crystal, symmetry, system, method, remark, result, experimental value
Sr2IrO5, Pnma, -, r2SCAN+rVV10, -, theoretical density 6.97 g/cm³; energy relative to the most stable decomposition products 4 meV per atom; cohesive energy (E_coh) 5.34 eV per atom, -
AlLiGeTe4(101) slab, I-4, -, r2SCAN+rVV10, may be polar, γ_surf 0.5 J m-2, -
V4AlC3 MAX phase, P63/mmc, -, OFR2, -, formation energy per atom -0.6 eV per atom, -
MgGa2SiN4, Pmn21, -, hybrid DFT (HSE06), -, theoretical minimum direct energy gap 4.53 eV; theoretical fundamental gap including spin–orbit effects 4.44 eV, -
Zn4MgSe5, P3m1, -, "the study of doping limits (r2SCAN+rVV10, against HSE06's band edges)", -, "n-type dopability limit below the conduction-band minimum (CBM) -0.04 eV; p-type pinning level E_pin − E_VBM -0.24 eV; max(n-type doping limit below CBM, p-type doping limit above VBM) -0.04 eV", -
Pb7CuTi8O24, P4mm, -, DFT (r2SCAN), the magnetic order is undecided, magnetic moment 0.0 μB per atom, -
GaCo2Nd2(112) slab, Immm, -, DFT (r2SCAN), -, workfunction 3.1 eV, -
eta2-AlCu, -, -, DFT-PBEsol, -, formation energy per atom -0.2 eV per atom, "formation enthalpy = -9.8 kcal/mol, or -0.212 eV/atom (298 K)"
Co7Mn2Dy3(10-11) slab, R-3m, -, DFT (r2SCAN), -, workfunction 3.0 eV, -
MoSb2O6, C2/m, -, r2SCAN+rVV10, -, formation energy per atom -1.7 eV per atom, -
alacranite (As8S9), -, "gap: G0W0, wavelength: 589, thickness: 500", r2SCAN+rVV10 with independent particles and G0W0's gap, -, polarization anisotropy of the absorption onset 0.22 eV; α(589 nm) 0.00 per μm; maximum theoretical power conversion efficiency (PCE) of a solar absorber layer 500 nm thick 4.2 %; ε∞ (IPA) 6.46; Vd 11.4, -
SnPbCu6, Pmm2, -, DFT (r2SCAN), -, theoretical E_gap 0.0 eV, -
Sn5La4Si2(100) slab, P2/m, -, DFT (r2SCAN), -, workfunction 4.2 eV, -
Zn2La2O5, Pnma, -, DFT (r2SCAN), -, average volume per atom 14 A^3/atom, -
barium pentatitanate, P21/c, cobalt at an interstitial site (Co_i), "the study of a defect (r2SCAN, against HSE06's band edges)", -, "E_form (mid-gap Fermi level, growth conditions favoring the defect) -1.41 eV; interstitial formation energy at mid-gap (elemental reference) -1.41 eV", -
AlGaBaTe4, P4/nbm, -, r2SCAN+rVV10, -, theoretical density 5.06 g/cm³; energy relative to the most stable decomposition products 0 meV per atom; cohesive energy (E_coh) 3.70 eV per atom, -
lithium hafnate, C2/c, -, DFT (r2SCAN), -, compression modulus 115 GPa, -
SrNH, Pnma, -, r2SCAN+rVV10, -, compression modulus 61 GPa, -
Ca2NiWO6, P21/c, neutral Ni vacancy, r2SCAN+U, -, vacancy-induced Δμ_tot 0.00 μB, -
SnGa2MgN4, Pmn21, -, DFT (r2SCAN), -, formation energy per atom -0.6 eV per atom, -
InCd2AgS4, Pmn21, -, HSE06+D3, -, theoretical E_gap 2.0 eV, -
CsCl-type CoSc(211) slab, -, -, DFT (r2SCAN), -, workfunction 3.4 eV, -
Sc5Pb3, P63/mcm, (11-22) surface, DFT (r2SCAN), -, γ_surf 1.1 J m-2, -
Al7Au4Y3, Immm, -, DFT (r2SCAN), -, compression modulus 102 GPa, -